Calculated properties

| Compound | Symmetry | Case | Method | Remark | Result |
|---|---|---|---|---|---|
| ordered Ga0.125Al0.875N | Cm | p-type conduction | r2SCAN + SOC | - | (PF/τ)_max (300 K) 8.9 ×10¹⁰ W/(m K² s); (PF/τ)_max (600 K) 32 ×10¹⁰ W/(m K² s); (PF/τ)_max (900 K) 53 ×10¹⁰ W/(m K² s) |
| H4MgRb2 | Pnma | - | r2SCAN meta-GGA | without LO-TO splitting | top zone-centre optical mode 1378 1/cm |